DFT results

In4SnGeSi2O14 [Cm] / DFT (PBE) (remark: doubtful: it includes the strain energy of another functional's geometry) / energy of mixing ΔE_mix (reference states: In₂GeSiO₇ and In₂SnSiO₇, both in space group Cm): 8.760 meV per atom